(0001) surface of β-Si3N4 with NH2 and NH coverages of 6.0 and 6.0 nm⁻², N atom (in C6H18HfN3; bonded to 2 H and Hf; accepting an H bond from N) of the adsorbed product of the step N-Hf(NEtMe)3* + NH3 → N-Hf(NH2)(NEtMe)2* + HNEtMe (earlier: Hf(NEtMe)4 binds at N-H and loses NEtMe as HNEtMe), coverage 0.67 × 10¹⁴ cm⁻² / PBEsol ΔSCF on r2SCAN+rVV10 geometries (remark: its lab check passed, but had no case like this; the product may have lower forms) / N 1s BE (vs. E_vac of the adsorbate-free surface, one-point calibration to experiment): 401.30 eV / binding energy offset of the nitrogen 1s photoemission peak from the substrate's own peak: 0.75 eV
dried a-SiO2 with strained, exposed Si atoms and 1.4 free OH groups per nm², N atom (in C3H8N; bonded to 2 C, and to Si of the surface) of reacted Hf(NEtMe)4 (split into C6H16HfN2 (on O and Si) and 2 × C3H8N (on Si)), coverage 0.69 × 10¹⁴ cm⁻² / PBEsol ΔSCF on r2SCAN+rVV10 geometries (remark: its lab check passed, but had no case like this; one small patch, and a learned potential made the glass; the surface is metastable, as it has a lower form; other products may be lower) / N 1s BE (vs. E_vac of the adsorbate-free surface, one-point calibration to experiment): 403.90 eV